DFT results

Calculations on Zn2CuLaGe (space group Fmm2) with HSE12s yield a density of states within about 0.4 eV of the Fermi energy of 0.338 states/eV per atom.
With rVV10, we obtain for TiTe2S (space group P21/m) a density of states within about 0.4 eV of the Fermi energy of 0.296 states/eV per atom, a highest phonon frequency at q = 0 for the cell used in the calculation of 313.6 cm-1 and a ΔH_mix relative to TiS3 (P21/m) and TiTe3 (P21/m) of 8.148 meV per atom.
Calculations on Co2RuV (space group P4/mmm) with PBEsol yield a density of states within about 0.4 eV of the Fermi energy of 1.021 states/eV per atom and a highest phonon frequency at q = 0 for the cell used in the calculation of 307.5 cm-1.
Calculations on IrV (space group C2/m) with LDA yield a density of states within about 0.4 eV of the Fermi energy of 1.095 states/eV per atom.
With rMS-RPBEl, we obtain for Ti2TaSi3C6 (space group P3m1) (remark: doubtful: the average over energy may be far from the value at the Fermi level itself, and can even change the other way) a density of states within about 0.4 eV of the Fermi energy of 0.260 states/eV per atom.
Calculations on MgTi2 (space group C2/m) with r²SCAN (remark: doubtful: the average over energy may be far from the value at the Fermi level itself, and can even change the other way) yield a density of states within about 0.4 eV of the Fermi energy of 0.647 states/eV per atom.
Calculations on Cu4CdSrO6 (space group Pmm2) with r²SCAN yield a density of states within about 0.4 eV of the Fermi energy of 0.291 states/eV per atom.
With r²SCAN, we obtain for Ti2TaW5 (space group C2/m) a density of states within about 0.4 eV of the Fermi energy of 0.860 states/eV per atom, a polycrystalline shear modulus in the Voigt-Reuss-Hill approximation of 74.19 GPa, a Hill-averaged Young's modulus of 201.9 GPa, a highest phonon frequency at q = 0 for the cell used in the calculation of 295.7 cm-1, a ΔH_mix relative to TiW3 (Immm) and TiTa3 (Immm) of 8.851 meV per atom and a Poisson's ratio ν_H in the Hill approximation of 0.361.
With HSEsol+SOC, we obtain for Mo2TiWS8 (space group P-6m2) a density of states within about 0.4 eV of the Fermi energy of 0.094 states/eV per atom.
With WC, we obtain for Sn2CoFeSi2 (space group C2) a density of states within about 0.4 eV of the Fermi energy of 0.716 states/eV per atom.
With N12, we obtain for AlTiNb2C2 (space group P63mc) a density of states within about 0.4 eV of the Fermi energy of 0.321 states/eV per atom.
With PBEsol, we obtain for ZnSn2O3 (space group C2/m) a density of states within about 0.4 eV of the Fermi energy of 0.227 states/eV per atom, a polycrystalline shear modulus in the Voigt-Reuss-Hill approximation of 15.69 GPa, a Hill-averaged Young's modulus of 42.48 GPa, a Poisson's ratio ν_H in the Hill approximation of 0.353, a longitudinal sound velocity v_l (polycrystalline) of 3.413 km/s and a speed of sound (shear waves, polycrystal) of 1.625 km/s.
With r²SCAN, we obtain for Hg3ZnLa2Mg4 (space group Amm2) a density of states within about 0.4 eV of the Fermi energy of 0.679 states/eV per atom and a highest phonon frequency at q = 0 for the cell used in the calculation of 262.8 cm-1.
Calculations on Pd8NbTa3 (space group C2/m) with revTPSS yield a density of states within about 0.4 eV of the Fermi energy of 0.606 states/eV per atom.
Calculations on Nb2Sc5O12 (space group C2/m) (constrained to the La5Nb2O12 lattice) with BEEF-vdW (remark: doubtful: a missing or small moment may come from starting with too little spin, or none) yield a density of states within about 0.4 eV of the Fermi energy of 0.131 states/eV per atom.
Calculations on AuGeSb (space group P213) with optB88-vdW (remark: doubtful) yield a density of states within about 0.4 eV of the Fermi energy of 0.401 states/eV per atom.
Calculations on Hf2SiGe (space group Pmn21) with r²SCAN yield a density of states within about 0.4 eV of the Fermi energy of 0.245 states/eV per atom, a highest phonon frequency at q = 0 for the cell used in the calculation of 354.4 cm-1 and a ΔH_mix relative to HfSi (Pnma) and HfGe (Pnma) of 12.00 meV per atom.
With MS0, we obtain for ZnPt2ScSr (space group F222) a density of states within about 0.4 eV of the Fermi energy of 0.528 states/eV per atom.
Calculations on ScGaSe2Te (space group Imm2) with BEEF-vdW yield a density of states within about 0.4 eV of the Fermi energy of 0.375 states/eV per atom and a ΔH_mix relative to Sc2Se2Te (Immm) and Ga2Se2Te (Immm) of 71.09 meV per atom.
With optB88-vdW, we obtain for Al2W2NbTi3 (space group I4mm) a density of states within about 0.4 eV of the Fermi energy of 0.632 states/eV per atom.
Calculations on TaW2C2 (space group C2/m) with HSE12s yield a density of states within about 0.4 eV of the Fermi energy of 0.316 states/eV per atom.
With M06-SX, we obtain for SnZr3STe7 (space group P3m1) (-3.6% biaxial strain in the (0001) plane) a density of states within about 0.4 eV of the Fermi energy of 0.193 states/eV per atom.
Calculations on Pd3In (space group R-3m) with r²SCAN yield a density of states within about 0.4 eV of the Fermi energy of 0.733 states/eV per atom and a highest phonon frequency at q = 0 for the cell used in the calculation of 195.9 cm-1.
With HSE06, we obtain for Al2Ga4HgAgY2 (space group C222) a density of states within about 0.4 eV of the Fermi energy of 0.229 states/eV per atom, a highest phonon frequency at q = 0 for the cell used in the calculation of 299.5 cm-1 and a ΔH_mix relative to YAgGa2Al (I-4m2) and YHgGa2Al (I-4m2) of -11.99 meV per atom.